Calculations on a complex of a missing silicon atom and a substitutional fluorine impurity at the carbon site in 4H-SiC (4H polytype, charge +1, spin 1, on the hexagonal site of Si and the quasi-cubic site of C, about Cs symmetry, nucleus: C with 4 Si at 1.88 to 1.90 Å, 2.98 Å from the atom with the most spin, mean of 4 alike) with PBEsol on HSE06 geometries yield an isotropic ¹³C hyperfine coupling constant of 6.09 MHz, a ¹³C anisotropic hyperfine parameter b (A∥ = a + 2b) of 1.74 MHz and a spin-up minus spin-down electron count in the atom's Voronoi cell of 0.033 electrons.